First-principles data

Calculations on the (110) surface plane of Zr3FeN (Cmcm) (6.2 Å film) with DFT (r2SCAN) yield a surface energy of 2.05 J/m^2.

With DFT (r2SCAN), we obtain for a B-for-Al substitution (site 3 of 4) in ordered Ga0.5Al0.5P (P3m1) (1 in 16) a substitutional energy of 2.10 eV.

With DFT-PBEsol, we obtain for a Ti-for-Sc substitution in ScRh2Pt (P4/mmm) (1 in 8) a density of states N(E) averaged over approximately EF ± 0.4 eV of 0.854 states/eV per atom.

With BLYP, we obtain for the (100) surface plane of Sr2Zr2Sb2OF2 (I4/mmm) (4.3 Å film) (remark: doubtful: it includes the strain energy of another functional's geometry) a surface energy of 0.69 J/m^2.

Calculations on a C-for-Ge substitution (next to 2 Ge, 2 Ta and 7 V) in Ta3V7Ge6 (P-62m) (1 in 12) with r2SCAN+SOC (remark: doubtful: it includes the strain energy of another functional's geometry) yield a substitutional energy of 1.66 eV.

With TASK, we obtain for K2BF6 (Cm) a density of states N(E) averaged over approximately EF ± 0.2 eV of 0.521 states/eV per atom.

Calculations on W2Ru2Cu3Ni (Fmmm) with MACE-MPA-0 (machine-learned potential) yield a compression modulus of 250 GPa.

Calculations on BaAgAsTe3 (P21/m) with vdW-DF-cx (remark: doubtful: it includes the strain energy of another functional's geometry) yield a ΔHf of -0.59 eV atom⁻¹.

With DFT-PBEsol, we obtain for the neutral Ti vacancy (site 3 of 3) in Ti3VWC5 (R3m) (40-atom cell, from the pure elements) a defect formation enthalpy ΔHf of 7.98 eV.

With DFT (LDA), we obtain for ordered SnS0.5Te0.5 (Pmc21) (remark: doubtful: it includes the strain energy of another functional's geometry) a ΔHf of -0.30 eV atom⁻¹.

Calculations on the neutral Ti vacancy in Sc4TiN5 (I4/mmm) (50-atom cell, from the pure elements) with DFT-PBEsol yield a defect formation enthalpy ΔHf of 5.22 eV.

Calculations on Pt4CuSe8 (R-3m) with DFT-PBEsol yield a density of states N(E) averaged over approximately EF ± 0.4 eV of 0.264 states/eV per atom.